First-principles data

GFN1-xTB (tight binding) predicts that VN [P63/mmc] (-0.5% biaxial strain in the (0001) plane) (remark: without LO-TO splitting) has a highest phonon wavenumber at q = 0 (without LO–TO splitting) of 459 1/cm.